{"compound": "WNi2", "space_group": "P6/mmm", "system": "(10-10) surface, 10.5 Å film", "method": "DFT-r2SCAN", "workfunction [eV]": 4.86}